[r²SCAN+rVV10] Li₂Sr₂Ca₂Ge₂Te₄Se₃ (R-3m): volume per atom = 28.3 A^3/atom